DFT-r2SCAN gives Zr$_{6}$C$_{5}$N (space group C2/m) a ħω_p (r²SCAN) of 4.26 eV, a r2SCAN resistivity of a square wire of width 8 nm at 300 K of 42.6 micro-ohm cm, a r2SCAN electron-phonon resistivity at 77 K in the Ziman approximation of 0.91 micro-ohm cm, a Drude relaxation time at 300 K (r2SCAN) of 16.6 fs, a temperature coefficient of the phonon-limited resistivity at 300 K of 0.508 % per K and a r2SCAN electrical resistivity anisotropy ratio (max/min) of 1.07.
r2SCANh predicts that AgAlSi$_{2}$As$_{4}$ (space group I$\bar{4}$) has a calculated E$_{g}$ of 1.58 eV.
DFT-r2SCAN predicts that NiCrTiS$_{4}$ (space group Imma) has an elastic shear modulus of 44 GPa and an elastic modulus of 114 GPa.
DFT (LDA) predicts that Lu$_{2}$AgSi$_{3}$ (space group Imm2) has a calculated density of 8.38 g cm⁻³, a ΔE vs. competing phases of 51 meV per atom and a DOS(E$_{F}$) of 0.31 per eV per atom.
GW (G₀W₀@r2SCAN) predicts that PON (space group R32) has a calculated E$_{g}$ of 8.44 eV.
DFT-r2SCAN gives HfTaN2 (space group P4/mmm) a net spin moment of 0.00 μB per atom.
DFT-r2SCAN predicts that the (1 0 0) surface of Pt$_{2}$GeP$_{2}$S (space group Pm) has a γ$_{surf}$ of 1.38 J/m2.
a learned potential, on a structure that the potential relaxed and DFT didn't predicts that HfZrCu$_{2}$ (space group P1) has a MLIP-relaxed volume (no DFT relaxation) of 17.00 Å³/atom, a MLIP formation energy (MLIP-relaxed structure, no DFT relaxation) of -0.111 eV per atom and a ML-potential decomposition energy (negative if stable, structure relaxed by the potential and not by DFT) of 29 meV per atom.